DFT results

Crystal; Symmetry; System; Functional; Remark; Result; measured
(2 1 -3)-oriented triclinic Ni13Pd2 surface; P-1, #2; -; RPBE; -; ΔE_ads of undissociated O2 at the RPBE level -1.58 eV; -
hexagonal LaCu9Cd2; P63/mmc, #194; -; r2SCAN; -; "weighted surface energy of the Wulff shape 1.30 J/m2; dominant facet family's share of the equilibrium crystal shape (ECS) area 32 %; flatness of the equilibrium crystal habit 1; crystal elongation from the Wulff construction 1.04; equilibrium crystal shape (ECS) sphericity Ψ 0.97; E_form (5 nm NP) 0.041 eV per atom"; -
rhombohedral CrRhO3; R-3, #148; -; r2SCAN+U; -; "theoretical density 6.62 g cm⁻³; decomposition energy (negative if stable) 34 meV/atom"; -
(10-10)-oriented hexagonal PtIn surface; P63/mmc, #194; -; r2SCAN; on (10−10), nearest to Pt; "r2SCAN E_act for surface dissociation of H2 (gas-phase initial state) 0.38 eV; transition-state energy ETS for dissociative adsorption of H2 (r²SCAN) 0.38 eV; dissociative chemisorption energy of H2 with fragments on neighbouring sites at the r²SCAN level 0.09 eV"; -
hexagonal Ta4Mo3PtC6; P-6m2, #187; rich: C; r2SCAN; -; "E_surf for the lowest-energy termination of the most easily formed face in the C-rich limit 1.85 J/m2; work function Φ for the most stable facet and termination at the C-rich limit 4.59 eV"; -
tetragonal TaV2Si; P42/mmc, #131; -; r2SCAN; -; formation enthalpy -0.4 eV per atom; -
orthorhombic Cd2TeSe; Cmmm, #65; -; HSE06; -; computed bandgap energy 1.6 eV; -
(3 1 1)-oriented cubic Ru2AlSi surface; Fm-3m, #225; -; r2SCAN; -; γ_surf 2.7 J/m2; -
(2 1 1)-oriented tetragonal Al4BiSb3 surface; I-42m, #121; -; r2SCAN; -; γ_surf 0.7 J/m2; -
Hf3CO4; Pnma; -; r2SCAN; -; formation enthalpy -2.8 eV per atom; -
pyrochlore samarium zirconate; -; -; r2SCAN; -; formation enthalpy -3.8 eV per atom; formation enthalpy -973 kcal/mol, or -3.84 eV/atom (298 K)
tetragonal Ba4Zn2O; P4/nmm, #129; -; r2SCAN; -; formation enthalpy -0.8 eV per atom; -
(21-31)-oriented rhombohedral Hf2MnAl3 surface; R-3m, #166; -; r2SCAN; -; vacuum work function 3.9 eV; -
MgPdTeO6; P312; -; r2SCAN; -; formation enthalpy -1.3 eV per atom; -
monoclinic La3Bi5O12; C2/m, #12; -; r2SCAN; -; net magnetization 0.0 μB/atom; -
hexagonal Ta36SnSi17C18; P-6m2, #187; -; PBEsol; -; computed bandgap energy 0.0 eV; -